Simulation summary

At the r2SCAN+D3(BJ) level, an atomically thin sheet of Mo₂ReS₄Se₂ (Cm) (thickness 1 layer) shows an average nearest-neighbor distance ⟨dNN⟩ of 2.412 Å, a vertical distance between the top and bottom atoms of 3.260 Å, a unit cell dimension a of 3.280 Å and a unit-cell edge length b of 16.79 Å.
At the HSE06 level, V(Hf)⁰ in HfIr₂Zn (Fm3̄m) (32-site supercell, all Δμ = 0 relative to the elemental phases) (remark: doubtful: it includes the strain energy of another functional's geometry) shows a defect formation enthalpy ΔHf of 6.07 eV.
At the PBEsol level, the TiTa₂Te₄ (1 1 0) surface (C2/m) (3.5 Å thick) shows a N(E) within ~0.2 eV of EF of 1.139 states/eV per atom, a spin polarization near the Fermi level of 46.67 % and a maximum local spin moment of 1.370 μB.
According to HSE06, a film with its surfaces parallel to the (112̄0) planes of V₂AlC (with a thickness of about 7 Å, orientation given in the ordered crystal's own axes) has a N(E) within ~0.2 eV of EF of 0.347 states/eV per atom.
According to AM05, the Zr₂NbBi (1 1 0) surface (P4/mmm) (12.9 Å thick) (remark: doubtful: it includes the strain energy of another functional's geometry) has an E_surf of 1.38 J/m^2.
At the LDA level, Pd substituting for Cd in zinc-blende CdTe (F-43m) (1 in 16) (remark: doubtful) shows a net spin magnetic moment per cell of 0.249 μB and a maximum local spin moment of 0.062 μB.
At the r2SCAN level, a (100) film of NbNi8 (about 11 Å thick ({110} on the underlying cubic axes), with Cu for the outermost Ni) (remark: doubtful) shows an E_vac − EF of 4.71 eV.
According to PBEsol, a neutral Cu-on-Ag antisite in W2Ag2CuAl3 (P4mm) (32-atom cell) has a N(E) within ~0.4 eV of EF of 0.601 states/eV per atom.